initially bare Cu(111), then modified (added S: 18.2 per nm²), recoil ejection of S from the surface, kick along the outward normal to the S atom, which has 3 S-Cu bonds to the surface and is outermost, 0.66 nm² cell at 0 K, one trajectory after a recoil of 5.235 eV by r²SCAN molecular dynamics => normal kinetic energy of the S atom at 9.6 fs 4.22 eV, normal kinetic energy of the S atom at 21.47 fs 2.51 eV, normal kinetic energy of the S atom at 37.21 fs 1.38 eV, normal kinetic energy of the S atom at 54.62 fs 0.78 eV, normal kinetic energy of the S atom at 84.21 fs 0.37 eV, normal kinetic energy of the S atom at 122.43 fs 0.19 eV